Calculated properties

We ran r2SCAN+rVV10 on the reaction O-AlCl(OH)* + H2O → O-Al(OH)2* + HCl (co-reactant's ligand exchange; following O-H* + AlCl3 → O-AlCl2* + HCl and then O-AlCl2* + H2O → O-AlCl(OH)* + HCl; the grafted Al is bonded to one O and one OH of the surface) on α-cristobalite SiO2(101) with 4.9 single silanols per nm² (1.63 nm² cell) and found that its newly formed Al–O bond distance in the final state is 1.73 angstrom.